First-principles data

When the splitting of adsorbed SiI into iodine and silicon adatoms on the CoSi(100) face with a mixed cobalt and silicon termination is calculated with rev-vdW-DF2 (remark: this method missed its lab check), the activation barrier from the adsorbed reactant is 0.19 eV.
We ran r²SCAN+rVV10 on free-standing monolayer WS2 (2H) under 2% biaxial compression (remark: such values missed their lab check) and found that its valence band maximum relative to the vacuum level is -5.87 eV.
When the reaction Si-C + HCl → Si-Cl + H-C of one molecule with one Si-C bond in CH2-bridged OSG (SiCOH) with CH2 at 25% of the bridging sites (modeled as Si32C16O48H32) (at one 1.87 Å bond picked for a low transition state, with the attacked Si bonded to 2 O and 2 C, and the leaving C to 2 H and 2 Si at angles of 108°, 108° and 120° to the bond) is calculated with transition-state theory on r²SCAN+rVV10 (remark: not checked against measurements; the glass is a bond-switching model; may be several orders of magnitude too high; no tunnelling or back reaction), the log10 of the rate constant in s⁻¹ (once the molecule is beside the bond, 25 °C) is -11.4 and the log10 of the rate per bond in s⁻¹ (in equilibrium with the gas at 1 bar, 25 °C) is -13.9.
We ran r²SCAN+rVV10 on the reaction MoO2Cl2 → MoO2Cl* + Cl* on bare iridium(111) (1.02 nm² cell) (remark: not checked against measurements) and found that its reaction energy (from the separated reactants to the adsorbed products) is -2.62 eV.
We ran HSE06 ΔSCF on r²SCAN+rVV10 geometries on an F atom (in C2F3O2; bonded to C; one of 2 alike) of reacted CF3COOH (split into C2F3O2 (on Al) and H (on O)) on bare α-Al2O3(0001) (coverage 0.73 per nm²) (remark: its lab check passed, but had no case like this; other products may be lower) and found that its core-level F 1s binding energy (from the vacuum level of the adsorbate-free surface, calibrated to one measured line) is 694.03 eV.
We ran ωB97M-V//ωB97X-D3(BJ) on the gas-phase dissociative electron attachment e⁻ + Si(allyl)Me3 → SiMe3 + allyl⁻ (remark: not checked against measurements) and found that its thermochemical threshold energy at 0 K is 2.86 eV.
We ran rev-vdW-DF2//r²SCAN+rVV10 on the initially bare monoclinic ZrO2 (-111) surface after exchanging 3.0 O nm⁻² for 2 F apiece (1.33 nm² cell) and found that its shift of the vacuum level from the unmodified surface (against the potential deep in the slab) is 0.54 eV.
We ran rev-vdW-DF2 on the band of the bend of GeH bonded to three Ge (16 modes per cell) on Ge(100)-(2×1), with one H on each dimer atom (1.3 nm² cell) (remark: not checked against measurements) and found that its infrared intensity (per cell, field normal to the surface) is 1.5 km/mol.
We ran r²SCAN on r²SCAN+rVV10 geometries on a Cl atom (bonded to Si, and to Mo of the surface) of intact adsorbed SiMe3Cl on Mo(110)-(2×1)-O (θ = 1/2, 3-fold hollow sites) (coverage 0.89 per nm²) (remark: at best metastable, as a reacted form is lower) and found that its Bader charge of Cl (ground state) is -0.75 e, its Bader charge of Cl (with the core hole, counting its charge) is -0.09 e and its adsorbate's gain of Bader electrons with the core hole (which overstates the charge transfer) is 0.30.
When B on Si's site next to a vacancy of C in 4H-SiC [P63mc] (4H polytype, charge -1, C1 symmetry, local vibrational mode: the highest of 2, mostly of atoms other than the defect's B, in a phonon gap) is calculated with r2SCAN meta-GGA, the share of the mode's kinetic energy (on a C 1.63 Å from the defect's B) is 0.31, the share of the mode's kinetic energy (on a nearby C) is 0.13, the share of the mode's kinetic energy (on a C 1.65 Å from the defect's B) is 0.10, the share of the mode's kinetic energy (on a C 1.64 Å from the defect's B) is 0.06 and the share of the mode's kinetic energy (on the defect's B) is 0.03.
We ran RPBE-D3//r²SCAN+rVV10 on AlCl3 adsorbed on bare β-Si3N4(0001) (coverage 0.67 per nm², intact) (remark: not checked against measurements; the surface is metastable, as it has a lower form; at best metastable, as a reacted form is lower in r2SCAN+rVV10) and found that its adsorption energy (against half a free Al2Cl6 molecule) is -3.06 eV.
We ran r²SCAN+rVV10 on In(NMe2)3 adsorbed on hydroxylated wurtzite ZnO(10-10), with 3.0 terminal OH, 3.0 bridging OH and 3.0 H2O per nm² (coverage 0.75 per nm², intact) (remark: at best metastable, as a reacted form is lower in r2SCAN+rVV10; a bond of the surface opens) and found that its deformation energy of the surface is 0.85 eV, its deformation energy of the adsorbate is 0.45 eV, its interaction energy of the deformed adsorbate and surface is -3.12 eV and its nonlocal dispersion term of the adsorption energy is -0.66 eV.